Simulation summary

r2SCAN run on tetragonal Ag4NiSc5 [P4/mmm] finished: ΔH_f = -0.31 eV/atom
PBEsol run on hexagonal Ni5Cr [P-62m] (remark: without LO-TO splitting) finished: highest phonon wavenumber at q = 0 (without LO–TO splitting) = 314 cm⁻¹
PBEsol run on tetragonal NiCo2Fe2 [I4mm], (110) surface plane, 6.9 Å thick finished: net spin moment = 1.89 μB per atom
optPBE-vdW run on monoclinic Bi2In3La [C2/c] finished: density of states within about 0.4 eV of the Fermi energy = 0.558 states/eV per atom